amorphous SiO₂ with a surface OH density of 4.1 nm⁻², etch step (*O)SiF3 + PF3(g) → *OPF2 + SiF4(g) (PF3 breaking the last Si-O back bond; once the site has reacted with 2 HF), initial d(Si-F) = 1.56, 1.57, 1.57 Å and d(Si-O) = 1.60 Å at the reacting Si, 1.60 Å bond broken, cell area 1.45 nm² | r2SCAN+rVV10 (remark: one patch of a glass that a learned potential made; one site of one small amorphous model; the surface is metastable, as it has a lower form) | length of the new O-P bond in the product 1.61 Å
aqueous-phase scission of the tungsten–oxygen bond in WO₂(OH)-OWO₂OH (a molecular model for WO₃) by HF, 3 extra explicit H2O, [etchant] = 1 M, incoming ligand coordinates to the metal first | ωB97M-V/C-PCM//B3LYP-D4 (remark: this method missed its lab check; the change with temperature is unreliable; the metal has fewer neighbors than in many solids, so may react far more easily than its film; the metal may hold too few waters; ωB97M-V's barriers on metals are below measured ones; forms with a further bridge, which can be much lower, were left out) | log10 of the Eyring rate per bond in s⁻¹ (80 °C, 1 mol/L of etchant) 4.0
the 180° domain wall on (10-10) in wurtzite Al0.833Mg0.083Ti0.083N, the zigzag inversion boundary IDB*, one random arrangement of 216 sites | HSE06 on r2SCAN+rVV10 geometries (remark: not checked against measurements) | wall energy 218 mJ/m²
anatase-type TiO₂ containing 1 oxygen vacancy and 2 Ti-site Y for every 12 formula units, energetically preferred among sampled configurations, mechanically free, P1 structure | r2SCAN+rVV10 (remark: not checked against measurements) | effective coordination number of Y 5.8 | largest displacement of Y from its ideal site 0.26 Å | largest displacement of O from its ideal site 0.70 Å
polar Pca2₁ phase of HfO₂ with 3.12 cat.% C, zero pressure, one Hf₃₁CO₆₄ SQS | DFT (PBEsol) (remark: not checked against measurements) | calculated band gap (counting any defect levels) 3.8 eV
O-site vacancy in amorphous quaternary In–Ga–Zn–O, In:Ga:Zn = 2:3:1, structure 6, 174 atoms per cell | r2SCAN meta-GGA (remark: a learned potential made the glass; not checked against measurements) | mean energy over all O sites, relative to the most stable form found (charge +2, each only locally relaxed) 1.94 eV | standard deviation of the energy over all O sites (charge +2, each only locally relaxed) 0.97 eV
Si(100)-(2×1), with one H on each dimer atom, after replacing 6.8 H per nm² by I, removal of one surface atom as SiI4(g), 1.18 nm² cell | rev-vdW-DF2//r2SCAN+rVV10 (remark: not checked against measurements; an upper bound) | removal energy (at the easiest site found, with any ligands taken from the surface) 5.33 eV
substrate-free Hf₀.₅Zr₀.₅O₂ film with a thickness of 6 cation layers, cut parallel to the (001) plane of the polar Pca21 crystal, c as the polar axis, Hf and Zr alternating plane by plane, 26 Å² slab cell carrying 1 added Cl⁻ on its positive face and the same number of added H⁺ on its negative face | HSE06 on r2SCAN+rVV10 geometries (remark: not checked against measurements; sensitive to the arrangement of H; the k-mesh can miss a band edge) | ionisation energy (polarization's positive face) 7.55 eV | ionisation energy (polarization's negative face) 7.09 eV | electron affinity (polarization's positive face) 2.91 eV | electron affinity (polarization's negative face) 2.45 eV | calculated band gap (counting any surface states) 4.7 eV
Al₃Pt₂ (No. 164), V_{Al}, Al 1a site | r2SCAN + dilute-defect thermodynamics (remark: not checked against measurements) | effective formation energy at low temperature (stoichiometric crystal) 1.76 eV
the gas-phase reaction AsI2 → AsI + I | PBE0-D3(BJ) | As-I distance to the leaving ligand in the reactant 2.520 Å | total Wiberg-Mayer bond order to the leaving ligand 1.12 | relaxed force constant of the bond that breaks 166 N/m | Bader charge on the leaving ligand in the reactant -0.21 e | electronic dissociation energy to unrelaxed fragments 230 kJ/mol
CH2CHCCH adsorbed on Si-terminated hexagonal MoSi2(10-11) | RPBE//rev-vdW-DF2 (remark: the same calculation in rev-vdW-DF2 missed its lab check on binding energies) | harmonic free energy of adsorption at 10 Pa (200 °C) -0.86 eV | harmonic free energy of adsorption at 10 Pa (300 °C) -0.54 eV | harmonic free energy of adsorption at 10 Pa (400 °C) -0.21 eV
1T-ZrS₂ monolayer, free-standing, with one top-side S point vacancy and one Hf atom, as adsorbed, bottom-side approach | r2SCAN+rVV10 | Bader charge of Hf 1.23 e | Hirshfeld moment of Hf 0.00 μB | net spin moment 0 μB | shortest Hf-S distance 2.39 Å | shortest Hf-Zr distance 3.06 Å
SiN(CH3)2 adsorbed on Ni-terminated δ-Ni2Si(100) (axes b < a < c) | optB88-vdW//rev-vdW-DF2 (remark: the same calculation in rev-vdW-DF2 missed its lab check) | formation energy (against CH4(g), NH3(g), SiH4(g) and H2(g)) 0.28 eV
atomic O adsorbed on bare α-MoO₃(010), adsorbate loading of 0.77 per nm² | r2SCAN+rVV10 | deformation energy of the surface 1.37 eV | interaction energy of the deformed adsorbate and surface -3.45 eV | nonlocal dispersion term of the adsorption energy -0.11 eV | zero-point energy change on adsorption 0.09 eV | highest harmonic wavenumber of the adsorbate 993 cm-1
fragmentation of gaseous TaCl₄(OCH₂CF₃) into TaCl₄ and OCH₂CF₃⁻ upon electron capture | ωB97M-V//ωB97X-D3(BJ) (remark: not checked against measurements) | thermochemical threshold energy at 0 K 1.47 eV
gaseous NO2, name: nitrogen dioxide | ωB97M-V//ωB97X-D3(BJ) | O 2p share of the orbital emptied by vertical ionization 61 % | N 2p share of the orbital emptied by vertical ionization 23 % | N 2s share of the orbital emptied by vertical ionization 12 % | root-mean-square radius of the orbital emptied by vertical ionization 1.2 Å
cubic boron monoarsenide, F_{As}, neutral, F relaxed off-center, defect concentration 1 × 10²⁰ cm⁻³ | PBEsol (partly with r2SCAN force constants) + T-matrix and Boltzmann transport (remark: the same calculation in r2SCAN missed its lab check; from a small supercell, whose images affect the defect strongly) | mean phonon-defect scattering rate from the mass change alone (1.5 THz) 0.13 ns⁻¹ | mean phonon-defect scattering rate from the mass change alone (2 THz) 0.40 ns⁻¹ | mean phonon-defect scattering rate from the mass change alone (3 THz) 2.0 ns⁻¹ | mean phonon-defect scattering rate from the mass change alone (4 THz) 7.8 ns⁻¹ | mean phonon-defect scattering rate from the mass change alone (6 THz) 46 ns⁻¹ | mean phonon-defect scattering rate from the mass change alone (8 THz) 51 ns⁻¹
elemental ruthenium (No. 194), tin on a ruthenium site at an I1-type (0001) stacking fault | r2SCAN meta-GGA (remark: this method missed its lab check; the reference site may not be converged) | change in the fault energy per 1% of sites (estimated for a dilute random solution) -23.6 mJ/m²
HBr adsorbed on the Si-terminated Mo₃Si(110) surface | rev-vdW-DF2 (remark: this method missed its lab check; some starts fell apart, so it may be short-lived) | adsorption energy (negative if bound) -0.37 eV
clean NiAl(110) slab, C atom (bonded to 2 H, C and Al, and to Al of the surface) of intact adsorbed AlEt3, coverage = 1.08/nm2 | r2SCAN on r2SCAN+rVV10 geometries | Bader charge of C (ground state) -0.82 e | Bader charge of C (with the core hole, counting its charge) -1.40 e | adsorbate's gain of Bader electrons with the core hole (which overstates the charge transfer) 0.52
AuCu3-type Pt₃Y, r2SCAN-relaxed structure | DFT (PBEsol) | product ρλ of resistivity and mean free path (constant mean free path) 10.6 ×10⁻¹⁶ Ω m²
MgO (Fm-3m), N on O's site next to interstitial H, charge 0, atom: Mg with 1 H at 1.86 Å, 5 O at 2.02 to 2.16 Å and 1 N at 2.21 Å, 1.9 Å from the defect | r2SCAN ΔSCF (remark: such values missed their lab check, which had only other elements; the frozen core may make Mg's shifts 10 to 20% too large) | core-level Mg 2p binding-energy shift (relative to the perfect crystal) -0.01 eV | initial-state part of the Mg 2p shift (relative to the perfect crystal) 0.07 eV | final-state (screening) part of the Mg 2p shift (relative to the perfect crystal) -0.08 eV
one Mg dopant at a first-layer Mo lattice site of the Mo(100) slab | r2SCAN+rVV10 on rescaled rev-vdW-DF2 geometries (remark: the same calculation in rev-vdW-DF2 missed its lab check on pure metals; reference state: run without spin, though it may be magnetic) | segregation energy (from the like site 4.6 Å deep, negative if this site is favored) -2.72 eV
aqueous cleavage of the Si-Si bond of Si(OH)3-SiH2CH3 (a cluster model of carbon-doped silicon) by OH⁻, with 3 extra explicit water molecules and 1 M etchant, via an associative route | ωB97M-V/SMD//B3LYP-D4 (remark: this method missed its lab check; B3LYP-D4 and ωB97M-V disagree, so the saddle may be misplaced) | Gibbs energy barrier at 25 °C (largest rise from the reactants or any minimum reached first) 47.2 kJ/mol | log10 of the Eyring rate per bond in s⁻¹ (25 °C, 1 mol/L of etchant) 4.5 | log10 of the second-order Eyring rate constant per bond in L mol⁻¹ s⁻¹ (25 °C, dilute limit) 6.1